Computed values

Calculations on an asymmetric tilt grain boundary in fcc Cu with tilt axis [111], θ = 25.9° and GB planes (-9 16 -7)/(-1 1 0) with r2SCAN yield a radius of the largest interstitial hole, to the nearest nucleus of 1.93 Å.
With LAK, we obtain for the Ni-Bi compound NiBi2 [C2/m, monoclinic] (r2SCAN structure, axes b < c < a) a product ρλ of resistivity and mean free path (constant mean free path, from the conductivity's mean over directions) of 17.9 ×10⁻¹⁶ Ω m².
Calculations on the gas-phase dissociative electron attachment e⁻ + CrOBr3 → CrBr3 + O⁻ with r2SCAN-D4//ωB97X-D3(BJ) (remark: not checked against measurements) yield a thermochemical threshold energy at 0 K of 3.25 eV.
With HSE06-D3(BJ)//r2SCAN+rVV10, we obtain for the reaction [C6H6N]* + MoCl5 → Cl* + [C6H6N]MoCl4* at a full inhibitor layer of aniline (bound by aniline + OH* → C6H6N* + H2O; 2.3 per nm²) on monoclinic ZrO2(-111), hydroxylated (4.5 bridging OH per nm²) (1.33 nm² cell) (remark: not checked against measurements; in the adsorbed product the ligand only bridges to the surface) a reaction energy (from the separated reactants to the adsorbed products) of -2.18 eV.
Calculations on the gas-phase EI fragmentation pathway RhOBr2 + e⁻ → RhBr2 + O⁺ + 2e⁻ with r2SCAN-D4//ωB97X-D3(BJ) (remark: not checked against measurements) yield a thermochemical threshold energy at 0 K of 17.82 eV.
Calculations on MoO2Cl2 adsorbed on a full inhibitor layer of 2,2,6,6-tetramethyl-3,5-heptanedione (enol) (bound by Hthd + OH* → C11H19O2* + H2O; 1.8 per nm²), less one molecule per cell, on amorphous Al2O3 with 7.2 OH per 100 Å² of surface (1.11 nm² cell) with HSE06-D3(BJ)//r2SCAN+rVV10 (remark: not checked against measurements; one patch of a glass that a learned potential made; the slab has a lower form) yield a molecular adsorption energy (negative if bound) of -1.80 eV.
Calculations on an O atom (bonded to C and Al, and to Si of the surface) of intact adsorbed AlMe2(OiPr) on clean Si(100)-p(2×2) with buckled dimers (coverage 0.85 per nm²) with r2SCAN ΔSCF on r2SCAN+rVV10 geometries (remark: its lab check passed, but had no case like this; at best metastable, as a reacted form is lower) yield a core-level O 1s binding energy (from the vacuum level of the adsorbate-free surface, calibrated to one measured line) of 537.60 eV.
Calculations on monoclinic HfO2 (P21/c) alloyed with Y and P at 9.38% and 9.38% of the metal sites, respectively (stress-free, one quasi-random Hf26Y3P3O64 cell) with r2SCAN (remark: not checked against measurements) yield a shortest edge of the pseudocubic cell of 5.154 Å, a middle edge of the pseudocubic cell of 5.218 Å and a longest edge of the pseudocubic cell of 5.389 Å.